Task: estimate the r2SCAN-D4//ωB97X-D3(BJ) result for the gas-phase dissociative ionization e⁻ + S(NEtMe)2 → S(NEtMe)⁺ + NEtMe + 2 e⁻ (remark: not checked against measurements).
Answer: thermochemical threshold energy at 0 K 9.36 eV